First-principles data

Within r2SCAN molecular dynamics, the recoil ejection of SiF from the surface of rearranged form of amorphous Si3N4 with F and NH (kick along the outward normal to the group SiF as a whole, which has 3 Si-N bonds to the surface and whose Si lies 1.49 Å below the highest atom, 1.16 nm² cell at 0 K, one trajectory after a recoil of 16.52 eV) (remark: a learned potential made the glass) is found to have an E_k of SiF normal to the surface (t = 6.61 fs) of 14.16 eV, an E_k of SiF normal to the surface (t = 13.58 fs) of 9.85 eV, an E_k of SiF normal to the surface (t = 22.93 fs) of 6.01 eV, an E_k of SiF normal to the surface (t = 33.41 fs) of 4.06 eV, an E_k of SiF normal to the surface (t = 46.91 fs) of 2.97 eV and an E_k of SiF normal to the surface (t = 63.41 fs) of 2.10 eV.

The recoil ejection of SiF from the surface of α-cristobalite SiO₂(101) at a coverage of 4.9 F/nm² (T = 0 K, supercell area 1.63 nm², one trajectory following a 24.24 eV outward normal recoil of the whole SiF species, with its Si atom 1.45 Å deeper than the topmost atom and 3 Si–O bonds to the surface) was studied in r2SCAN molecular dynamics, where its E_k of SiF normal to the surface (t = 61 fs) equals 3.47 eV, its E_k of SiF normal to the surface (t = 74.42 fs) equals 2.95 eV and its E_k of SiF normal to the surface (t = 89.19 fs) equals 2.65 eV.

The recoil ejection of SiF from the surface of Si(100)(2×1) with H–Si–Si–H dimers after replacement of H by F to a coverage of 3.4 × 10¹⁴ atoms/cm² (T = 0 K, supercell area 1.18 nm², one trajectory following a 8.689 eV outward normal recoil of the whole SiF species, with its Si atom 1.51 Å deeper than the topmost atom and 3 Si–Si bonds to the surface) was studied in r2SCAN molecular dynamics, where its E_k of SiF normal to the surface (t = 101.8 fs) equals 1.01 eV, its E_k of SiF normal to the surface (t = 128.8 fs) equals 0.71 eV and its E_k of SiF normal to the surface (t = 160.3 fs) equals 0.54 eV.